First-principles data

ordered Cs0.5K0.5AuCl4 (space group C2), +3% shear strain between [010] and [001]; DFT (PBEsol) (remark: doubtful); electron band mass 5.01 m0
BaLiBi (space group P63/mmc), +5.4% shear strain between [0001] and [1-100]; DFT (PBEsol) (remark: doubtful); electron band mass 0.31 m0
ordered Sn0.5Si0.5O2 (space group Cc); DFT-LDA (remark: doubtful: it relaxed to a cell whose proportions differ from the given one's by over 8%); electron band mass 0.46 m0
calcite-type InBO3 (space group R-3c), +1% uniaxial strain along [1-100]; DFT (PBEsol); electron band mass 0.44 m0
Cu2MnCl4 (space group I-4); SCAN; electron band mass 0.36 m0
ordered Mg0.25Hg0.25Zn0.25Cd0.25S (space group Cm); PBEsol+D3(BJ); electron band mass 0.13 m0
Sn4AtI7 (space group Cm); rVV10; electron band mass 0.28 m0
Ba2MnS3 (space group Pnma); r2SCAN meta-GGA (remark: not the ground state); electron band mass 1.30 m0
magnesium pyrovanadate (Mg2V2O7) (space group P-1), -1.5% biaxial strain in the (001) plane; r²SCAN+D3(BJ) (remark: doubtful); electron band mass 4.11 m0
brannerite-type zinc metavanadate (space group C2/m), +2% uniaxial strain along [001]; HSE06 hybrid DFT (remark: doubtful); electron band mass 1.76 m0
CsRb2CdF5 (space group Immm), -2.25% biaxial strain in the (100) plane; r2SCAN meta-GGA; electron band mass 0.50 m0
C4H4I2ZnN2 (space group C2/c); rVV10; electron band mass 1.43 m0
Li2InBS4 (space group Ama2); SCAN+rVV10; electron band mass 0.23 m0
Mg4Zn3O7 (space group R-3m), -3% biaxial strain in the (0001) plane; DFT (PBEsol); electron band mass 0.34 m0
ScAgSn2Se4 (space group P1); r2SCAN meta-GGA; electron band mass 0.75 m0
K2CdTiO4 (space group I-4); AM05+U; electron band mass 0.69 m0
C14H22CuN4 (space group P-1); r²SCAN+D3(BJ) (remark: doubtful); electron band mass 5.10 m0
CaLaAgS2Se (space group Cmcm); OFR2; electron band mass 0.96 m0
ordered In0.4Al0.6As0.8Sb0.2 (space group I-4m2); r2SCAN meta-GGA; electron band mass 0.10 m0
C4H10N4S2 (space group P21/c); r²SCAN+D3(BJ)-ATM; electron band mass 1.20 m0
SnBiSbTe4 (space group P21/m); rev-vdW-DF2 (remark: doubtful: the gap is so narrow that the bands may be inverted); electron band mass 0.10 m0
ScTeCl (space group Pmmn); optPBE-vdW; electron band mass 1.84 m0
La3LuSc2O9 (space group P3m1), -3% biaxial strain in the (0001) plane, other dimensions held; DFT (PBEsol); electron band mass 1.80 m0
Ga4Al3As7 (space group R3), at 2 GPa; LAK (remark: doubtful: the result may owe much to the strain of another method's geometry); electron band mass 0.39 m0
Na6AsPS8 (space group Pm), +2% uniaxial strain along [001], other dimensions held; vdW-DF-cx (remark: doubtful); electron band mass 1.98 m0
LiBaTeF (space group P4/nmm); LMBJ; electron band mass 0.58 m0
cubic perovskite strontium metasilicate, -0.5% biaxial strain in the (001) plane; HSE06 hybrid DFT; electron band mass 0.33 m0
PtGeS (space group Pca2_1); HLE17; electron band mass 0.17 m0
C16H8Se3 (space group P2_12_12_1); rVV10; electron band mass 3.17 m0
CaSnO2 (space group Pmmn); LDA (VWN); electron band mass 0.43 m0
LaScO2Se (space group Cmcm); r2SCAN meta-GGA (remark: doubtful); electron band mass 0.66 m0
BeMg3S4 (space group I-42m), on the lattice of BeCd3S4; r2SCAN meta-GGA; electron band mass 0.27 m0